- CsScCl3 in P63/mmc, on the lattice of CsTiCl3: PBE mean distance to the nearest neighbour 2.789 Å, mean distance from the Sc site to its 8 nearest neighbours 2.644 Å
- Zr3Mo2AlN6 in P3m1, +3% uniaxial strain along [0001], other dimensions held: PBEsol mean distance to the nearest neighbour 2.202 Å, shortest distance from N to its first shell of neighbours 2.040 Å, longest distance from N to its first shell of neighbours 2.340 Å
- Sn2Si4C5Ge in P3m1, -3% biaxial strain in the (0001) plane, other dimensions held: rev-vdW-DF2 mean distance to the nearest neighbour 1.978 Å, shortest distance from Si to its first shell of neighbours 1.866 Å, longest distance from Si to its first shell of neighbours 1.891 Å
- CdZn3S3Se in Pm, #6, +1.5% biaxial strain in (001), no Poisson relaxation: PBEsol mean distance to the nearest neighbour 2.378 Å, shortest distance from Zn to its first shell of neighbours 2.320 Å, longest distance from Zn to its first shell of neighbours 2.489 Å
- Hf2SnSiO8 in I-4m2, +2% biaxial strain in the (001) plane, other dimensions held: r²SCAN mean distance to the nearest neighbour 1.853 Å, shortest distance from Sn to its first shell of neighbours 1.931 Å, longest distance from Sn to its first shell of neighbours 1.931 Å
- orthorhombic BaTiO3, +2.4% biaxial strain in (001), no Poisson relaxation: PBEsol mean distance to the nearest neighbour 2.070 Å, shortest distance from O to its first shell of neighbours 1.852 Å, longest distance from O to its first shell of neighbours 2.037 Å
- ScCN in C2/m, #12, in the unit cell of ThCN: r²SCAN mean distance to the nearest neighbour 1.848 Å, mean distance from the Sc site to its 4 nearest neighbours 2.243 Å
- SnZnO2, sheet: r²SCAN mean distance to the nearest neighbour 2.020 Å, height between the outermost atoms 4.328 Å, lattice constant a 3.279 Å, mean distance from the O site to its 3 nearest neighbours 2.020 Å
- Sn3GeSi3 in Cm, #8, +1.5% shear deformation between [001] and [010]: r²SCAN mean distance to the nearest neighbour 2.477 Å, shortest distance from Sn to its first shell of neighbours 2.576 Å, longest distance from Sn to its first shell of neighbours 2.828 Å
- Zr2GeSiO8 in I-4, #82, -3.6% uniaxial deformation along [001], cell otherwise fixed: PBEsol mean distance to the nearest neighbour 1.780 Å, shortest distance from Ge to its first shell of neighbours 1.760 Å, longest distance from Ge to its first shell of neighbours 1.760 Å
- Y2Pt8GaAl in Cmmm, #65, in the unit cell of Y2Ni8GaAl: PBEsol mean distance to the nearest neighbour 2.461 Å, mean distance from the Pt site to its first shell of neighbours 2.444 Å
- ZnAl in Pm-3m, #221, in the unit cell of ZnRh: PBEsol mean distance to the nearest neighbour 2.577 Å, mean distance from the Al site to its 8 nearest neighbours 2.577 Å
- InGa3N4 in Cm, #8, +1% biaxial strain in (100), no Poisson relaxation: PBE mean distance to the nearest neighbour 2.002 Å, shortest distance from Ga to its first shell of neighbours 1.952 Å, longest distance from Ga to its first shell of neighbours 2.060 Å
- LuTaN2F2 in P-4m2, #115: PBE (remark: doubtful) mean distance to the nearest neighbour 2.068 Å, mean distance from the Lu site to its 4 nearest neighbours 2.082 Å
- Zr3TiO8 in I-42m, #121, in the unit cell of HfZr3O8: PBE mean distance to the nearest neighbour 1.999 Å, mean distance from the Ti site to its 4 nearest neighbours 1.867 Å
- CdSiAs2 in I-42d, #122, in the unit cell of ZnSiAs2: PBEsol mean distance to the nearest neighbour 2.352 Å, mean distance from the Cd site to its 4 nearest neighbours 2.524 Å
- LaGa2 in P6/mmm, #191, in the unit cell of YGa2: PBE mean distance to the nearest neighbour 2.685 Å, mean distance from the La site to its 12 nearest neighbours 3.188 Å
- Zn2SSe in R3m, #160, +2.4% uniaxial deformation along [0001], cell otherwise fixed: PBEsol mean distance to the nearest neighbour 2.372 Å, shortest distance from S to its first shell of neighbours 2.347 Å, longest distance from S to its first shell of neighbours 2.369 Å
- PbCd2SSe2 in P-3m1, #164, +3.6% biaxial strain in (0001), no Poisson relaxation: PBE mean distance to the nearest neighbour 2.942 Å, shortest distance from S to its first shell of neighbours 2.891 Å, longest distance from S to its first shell of neighbours 2.891 Å
- Pb8S7Se in P2/m, #10, +1.5% biaxial strain in (001), no Poisson relaxation: r²SCAN mean distance to the nearest neighbour 3.020 Å, shortest distance from S to its first shell of neighbours 3.007 Å, longest distance from S to its first shell of neighbours 3.040 Å
- Ga3AsSb2 in Imm2, #44: PBEsol mean distance to the nearest neighbour 2.529 Å, lattice constant a 4.240 Å, lattice constant b 12.67 Å, lattice constant c 5.949 Å, mean distance from the Ga site to its 4 nearest neighbours 2.588 Å
- AlB3N2P2 in R3m, on the lattice of AlB3N2As2: PBEsol mean distance to the nearest neighbour 1.851 Å, mean distance from the P site to its 4 nearest neighbours 1.972 Å
- ZnGa2SiO6 in I4/m, on the lattice of ZnIn2SiO6: LDA mean distance to the nearest neighbour 1.847 Å, mean distance from the Ga site to its 4 nearest neighbours 2.130 Å
- AlTaO4 in Cmc21, #36, +1.5% biaxial strain in (001), no Poisson relaxation: PBEsol mean distance to the nearest neighbour 1.848 Å, shortest distance from Ta to its first shell of neighbours 1.820 Å, longest distance from Ta to its first shell of neighbours 2.045 Å